- NaBi, (110) film, around 12 Å thick, {100} surface in the parent cubic setting, substitutional Ag on the outermost Na sites: r²SCAN work function 4.50 eV
- VCr3B3C in Amm2, (010) surface, 7.3 Å film: DFT-LDA (remark: doubtful) work function 4.59 eV